Calculated properties

a-InGaZnO (In:Ga:Zn = 4:1:1), In atom (with a share of the trapped electrons; neighbours O at 2.20, 2.21, 2.23 and 2.34 Å; nearest metal Ga at 2.82 Å; 4.95 Å from the defect) at an O vacancy holding one H (charge -1; as H on metal; the missing O was bonded to 2 In, 1 Ga and 1 Zn; nearest metals Zn at 2.0 Å, In at 2.2 Å, In at 2.3 Å, Ga at 2.5 Å and Ga at 3.3 Å) | HSE06 ΔSCF on r2SCAN geometries (remark: not checked against measurements; a learned potential made the glass; it may ionize in a larger cell; metals trap two of the electrons, and in HSE06 such forms are almost never as stable as charge +1; without the cell's charged background, about 0.2 eV higher per unit of positive charge) | EB(In 3d) − ⟨EB(In 3d, defect-free film)⟩ -0.33 eV
Si, substitutional S impurity adjacent to a substitutional C impurity (SSi–CSi), most stable geometry for each charge state | hybrid DFT (HSE06) | Ω_rel at q = 0 -18.7 Å^3 | strain derivative of the formation energy in charge state 0 under tensile biaxial strain in the (001) plane 144 meV/% | lowest slope of formation energy vs. tensile strain among defect orientations, uniaxial stress along [110], charge 0 -13 meV/% | maximum ∂E_form/∂ε over orientations, uniaxial tension along [110] with lateral relaxation, charge state 0 147 meV/%
H/Ge(110) at a coverage of one H on every top-layer Ge atom, etch step (*Ge)(*GeH)2GeF + H2O(g) → (*GeH)2GeF(OH) + *GeH (H2O breaking the Ge-Ge back bond), simulation cell of 1.36 nm² | HSE06-D3(BJ)//r2SCAN+rVV10 (remark: r2SCAN+rVV10 missed its lab check on barriers) | activation energy from the adsorbed state 1.56 eV | ETS (relative to separated reactants) 1.27 eV | reverse activation barrier 0.86 eV
InGaZnO4 in the amorphous state, Ga atom (bonded to 4 O; 3.67 Å from the defect) at an O vacancy with one H 2.2 Å away (charge -1; as H on metal; the missing O was bonded to 1 In, 1 Ga and 1 Zn; the metals nearest to the vacant site are In at 1.6 Å, Ga at 1.7 Å, Zn at 2.5 Å, Zn at 2.7 Å and Ga at 3.7 Å) | DFT (r2SCAN) (remark: not checked against measurements; a learned potential made the glass; metals trap two of the electrons, and in HSE06 such forms are almost never as stable as charge +1; without the cell's charged background, about 0.2 eV higher per unit of positive charge; with the core hole its sign may differ) | initial-state gallium 1s core-electron binding energy minus its mean value in the film without defects -0.46 eV | initial-state contribution to the Ga 1s binding energy shift, referenced to the same atom with no defect present 0.01 eV
orthorhombic nickel silicide Ni2Si [Pnma, orthorhombic], interstitial Mn (Mn_i) diffusion, c > a > b | PBEsol on r2SCAN geometries (remark: not checked against measurements) | diffusion barrier along [010] 0.86 eV | migration barrier in all three dimensions 0.96 eV | transition-state solution energy of Mn, highest saddle, vs. elemental bulk Mn 4.57 eV
splitting of the Ti–N bond of Ti(OH)3-NHTi(OH)3 (a molecular model of the oxidised surface of titanium nitride) on reaction with HF in water, with 3 extra explicit water molecules and 1 M etchant, route where the new group first attaches to the metal | ωB97M-V/C-PCM//B3LYP-D4 (remark: this method missed its lab check; includes the metal's uptake of water; the metal may hold too few waters; forms with a further bridge, which can be much lower, were left out) | ΔGRC relative to isolated reactants (T = 25 °C) -44.7 kJ/mol | Gibbs free energy of the intermediate (bond intact, new non-water ligand on the metal) relative to the separated reactants at 25 °C -79.0 kJ/mol | Gibbs free energy of the product complex relative to the separated reactants at 25 °C -135.2 kJ/mol
4H-CSi, Rh at an interstitial site (Rh_i), 4H polytype, charge 0, spin 1/2, about C1 symmetry, nucleus: Si with 3 C at 1.84 to 1.99 Å and 1 Rh at 2.14 Å, 2.66 Å from the atom with the most spin | DD-PBE0 on HSE06 geometries (remark: the isotropic part lacks core polarization) | ²⁹Si Fermi contact term -24.6 MHz | axial component b of the ²⁹Si hyperfine tensor (A∥ = a + 2b) -5.04 MHz
the reaction CuI* → Cu* + I* on Al-terminated θ-CuAl2(001) precovered with 6.8 I per nm², 1.46 nm² cell | harmonic transition-state theory on RPBE//rev-vdW-DF2 (remark: the surface itself rearranges; an adsorbed atom has sunk below the surface; an adsorbed state may be short-lived; the saddle has no imaginary mode on a rigid slab; the saddle is mainly another motion than the bond's breaking; may be too fast, as any rise to the separated fragments isn't counted; a reactant or product has no intact minimum) | lg(k_rev/s⁻¹) at 300 °C, site-normalised, unit coverages 11.2
TiN(111) covered by 2/3 ML O + 1/3 ML OH, both on the N sites that continue the bulk lattice, N atom (in C11H24HfN3, which has no bond to the surface; bonded to 2 C and Hf; one of 2 alike) of reacted HfCp(NMe2)3 (turned into C11H24HfN3 (with H from the slab, with no bond to the surface)), coverage 0.62 × 10¹⁴ cm⁻² | r2SCAN ΔSCF on r2SCAN+rVV10 geometries (remark: not checked against measurements; an idealized termination; other products may be lower) | initial-state part of the N 1s shift (relative to N bonded to 2 C and Hf in gaseous HfCp(NMe2)3, a mean over 3 such atoms, after adding the adsorbate-free surface's work function) 1.81 eV
rearranged form of fluorinated monoclinic HfO2(-111), with F, then modified (O replaced by 2 F: 4.6 per nm²), recoil ejection of HfF4 from the surface, kick along the outward normal to the group HfF4 as a whole with ligands that it shared with its neighbours, which has 2 Hf-F and 2 F-Hf bonds to the surface and whose Hf lies 1.26 Å below the highest atom, 1.31 nm² cell at 0 K, one trajectory after a recoil of 4.253 eV | r2SCAN molecular dynamics (remark: may be off, as the trajectory didn't conserve energy well) | restoring force on the HfF4 group at t = 32.04 fs 3.28 eV/Å | restoring force on the HfF4 group at t = 71.04 fs 1.62 eV/Å | restoring force on the HfF4 group at t = 119.04 fs 1.05 eV/Å | restoring force on the HfF4 group at t = 185.04 fs 0.33 eV/Å | restoring force on the HfF4 group at t = 263.04 fs 0.13 eV/Å | restoring force on the HfF4 group at t = 359.03 fs 0.25 eV/Å
interstitial Mo solute atom in hydrogenated amorphous silicon carbonitride SiCN:H (21% H), charge state +1, averaged over the lowest-energy site in each cell | DFT (r2SCAN) (remark: the glass is a bond-switching model; the guest binds to a flaw of the glass in some cells) | Mo Bader charge 1.09 e | total magnetisation 1 Bohr magnetons
thermal ALD cycle Ni(CH2CHCH2)2 → purge → SiH3N(CH3)2 → purge for NiSi2 on the Si-terminated (111) surface of NiSi2, doses: 10 Pa for 2 s then 100 Pa for 10 s, with 5 s purges | a mean-field microkinetic model on rev-vdW-DF2 (worse than guessing on published processes) (remark: this model missed its lab check; growth from the precursor alone may be false; the model has no sink for the precursor's carbon, so any that stays limits growth; saturation is unsure, as dense layers rebuild the surface; a dose's limit may be the assumed depth at some temperatures) | low-temperature edge of the ALD window for temperatures scanned from 50 to 400 °C 125 °C
rhombohedral Bi2Se3 [R-3m, rhombohedral], Zn at an interstitial site (Zn_i), under the most favourable growth conditions for the dopant, Δμ_Zn = -0.93 eV relative to the elemental phase | r2SCAN+rVV10 with HSE06 band edges (remark: a lower state may be missing; not checked against measurements) | ΔEf(q = +2) with the Fermi energy at the VBM -0.55 eV | formation energy (EF = Eg/2) 0.26 eV
clean Ni(111) surface, O atom (in CO; bonded to C) of reacted Mo(CO)6 (split into C5MoO5 (on Ni) and CO (on Ni)), coverage 1.20 × 10¹⁴ cm⁻² | PBEsol ΔSCF on r2SCAN+rVV10 geometries (remark: not checked against measurements; other products may be lower) | O 1s XPS chemical shift (work function of the adsorbate-free surface added) from O bound to C in gas-phase molybdenum hexacarbonyl -3.66 eV
gaseous GaOF, name: fluorooxogallium | binary-encounter-Bethe (BEB) theory on G0W0 levels//ωB97X-D3(BJ) (remark: not checked against measurements) | σ_ion (total, electron impact, 100 eV) 5.89 Å² | σ_ion (total, electron impact, 200 eV) 5.30 Å² | σ_ion (total, electron impact, 500 eV) 3.57 Å² | σ_ion (total, electron impact, 1000 eV) 2.33 Å²
reaction Co(iPr-amd)2(g) + 8 O3(g) → Co(s) + 12 CO2(g) + 4 HCN(g) + 15 H2(g), iPr-amd: N,N'-diisopropylacetamidinate | ωB97M(2) with measured sublimation enthalpies (remark: the same calculation in ωB97M-V missed its lab check) | ΔHr at 298 K -55.67 eV
a-Ga-Zn-O (cation ratio Ga:Zn = 1:2), Ga atom (bonded to 4 O; 2.40 Å from the defect) at interstitial H (charge -1; as H on metal; nearest metals Ga at 1.6 Å, Ga at 2.4 Å, Zn at 3.0 Å, Zn at 3.2 Å and Zn at 3.3 Å) | DFT (r2SCAN) (remark: not checked against measurements; a learned potential made the glass; usually not the lowest form at this charge; includes a lasting rearrangement of the glass; without the cell's charged background, about 0.2 eV higher per unit of positive charge; with the core hole its sign may differ) | initial-state gallium 1s core-electron binding energy minus its mean value in the film without defects 0.19 eV | initial-state contribution to the Ga 1s binding energy shift, referenced to the same atom with no defect present 0.03 eV
a-InGaZnO (In:Ga:Zn = 5:1:6), O atom (bonded to 4 Zn; 3.13 Å from the defect) at an O vacancy (charge 0; the missing O was bonded to 2 In and 2 Zn; nearest metals In at 1.6 Å, In at 1.9 Å, Zn at 2.3 Å, Zn at 2.7 Å and Zn at 2.9 Å) | DFT (r2SCAN) (remark: such values missed their lab check; a learned potential made the glass) | ¹⁷O NMR quadrupolar coupling parameter C_Q 1.75 MHz | asymmetry parameter of the nuclear quadrupole interaction 0.35
hexagonal palladium silicide Pd2Si [P-62m, hexagonal], vacancy-mediated Li diffusion, replacing palladium, with a palladium-site vacancy as its partner | RPBE on r2SCAN geometries (remark: not checked against measurements) | Eb(solute–vacancy), with Eb > 0 for attraction 0.02 eV
amorphous In-Ga oxide (In:Ga = 1:1), O atom (bonded to 1 In and 2 Ga; 3.71 Å from the defect) at an O vacancy with one H 3.7 Å away (charge -1; as H on metal; the missing O was bonded to 1 In and 2 Ga; the metals nearest to the vacant site are In at 1.5 Å, In at 2.0 Å, In at 2.4 Å, In at 3.3 Å and Ga at 3.3 Å) | DFT (r2SCAN) (remark: such values missed their lab check; a learned potential made the glass; it may ionize in a larger cell; metals trap two of the electrons, and in HSE06 such forms are almost never as stable as charge +1) | ¹⁷O NMR quadrupolar coupling parameter C_Q 5.40 MHz | asymmetry parameter of the nuclear quadrupole interaction 0.80
bare β-Si3N4(10-10), surface Si atom (bonded to 4 N; 0.6 Å below the adsorbate-free surface's top heavy atom) beside intact adsorbed aniline, coverage 0.76 per nm² | r2SCAN+rVV10 (remark: at best metastable, as a reacted form is lower; a bond of the surface opens) | d_min(Si–N) 1.68 Å | longest Si-N bond distance 2.06 Å
a shorted capacitor of polar (Pca21) ZrO2 (111) between Ru(0001) electrodes, 6 cation planes thick, hcp Ru strained to fit the film, abrupt single-domain model, polarization counted from cubic fluorite, with 1/2 O removed and 1/2 F added for each outermost cation at its top interface, polarized away from the top interface, planes counted from the interface that the polarization points away from | r2SCAN+rVV10 (remark: not checked against measurements) | avg. cation Bader charge, cation plane no. 1 2.56 e | avg. cation Bader charge, cation plane no. 2 2.68 e | avg. cation Bader charge, cation plane no. 3 2.68 e | avg. cation Bader charge, cation plane no. 4 2.68 e | avg. cation Bader charge, cation plane no. 5 2.68 e | avg. cation Bader charge, cation plane no. 6 2.51 e
EtSH adsorbed on Cu(100), with half a layer of Cl in fourfold hollows (c(2×2)), adsorbed as the whole molecule, 0.99 per square nanometre | r2SCAN+rVV10 | surface preparation energy (distortion to the adsorption geometry) 0.00 eV | E(adsorbate in adsorbed geometry) − E(relaxed free adsorbate) 0.00 eV | adsorbate-surface interaction energy relative to the deformed fragments -0.31 eV | non-local dispersion part of the adsorption energy -0.23 eV
TiB2 [P6/mmm], Ge migration by the vacancy mechanism, on Ti's site, paired with a vacancy of Ti, rich limits set by the pure elements or spontaneous vacancies, ignoring other compounds | DFT (r2SCAN) (remark: this method missed its lab check; may not be converged with the cell's size; diffusion in real samples may be far faster) | Ti-rich activation energy for diffusion via equilibrium vacancies 9.18 eV | B-rich activation energy for diffusion via equilibrium vacancies 5.82 eV